First-principles data

r2SCAN+rVV10 run on thallium chloride (TlCl3) (space group C2/m) finished: area-normalized exfoliation energy = 11.1 meV/Å^2, per-atom exfoliation energy = 52 meV per atom, IE (monolayer) = 8.45 eV, 1L electron affinity = 5.45 eV
r2SCAN+rVV10 run on manganese niobium sulfide (MnNbS4) (space group P2/m) finished: area-normalized exfoliation energy = 20.0 meV/Å^2, per-atom exfoliation energy = 68 meV per atom, interlayer binding energy for an energetically more favourable stacking = 22.2 meV/Å^2, monolayer density of states at the Fermi level = 0.33 per eV per atom, work function of the layer = 5.65 eV
r2SCAN+rVV10 run on RhTeCl (space group C2/m) finished: area-normalized exfoliation energy = 19.2 meV/Å^2, per-atom exfoliation energy = 78 meV per atom, IE (monolayer) = 5.76 eV, 1L electron affinity = 4.37 eV
r2SCAN+rVV10 run on AlInSeS2 (space group Cmc21) finished: area-normalized exfoliation energy = 16.4 meV/Å^2, per-atom exfoliation energy = 39 meV per atom, IE (monolayer) = 7.04 eV, 1L electron affinity = 4.46 eV